InGaZnO4 (amorphous, bare surface), surface Ga atom (bonded to 4 O, and to S of the adsorbate; 1.7 Å below the adsorbate-free surface's top heavy atom) beside intact adsorbed EtSH, coverage 0.86 per nm² | r2SCAN ΔSCF on r2SCAN+rVV10 geometries (remark: its lab check passed, but had no case like this; one small patch, and a learned potential made the glass; at best metastable, as a reacted form is lower) | core-level Ga 2p3/2 binding-energy shift (relative to the substrate's own line): -0.22 eV | initial-state part of the Ga 2p3/2 shift (relative to the substrate's own line): -0.35 eV | final-state (screening) part of the Ga 2p3/2 shift (relative to the substrate's own line): 0.13 eV